reaction cyclo[C(C(C)(CH2))CHCC(C)CHCH]* → CH2C(C)C(CHC)CHCHCC* on Ru(10-11) by optB88-vdW//rev-vdW-DF2 (remark: not checked against measurements) => ΔE$_r$ (each adsorbed species calculated separately) -0.25 eV